Within RPBE, diffusion of the Mo self-interstitial along the (112)[1-10] symmetric tilt grain boundary in C11b MoSi2 (remark: not checked against measurements) is found to have a segregation energy from the same defect in bulk MoSi2 (negative if bound) of -5.66 eV.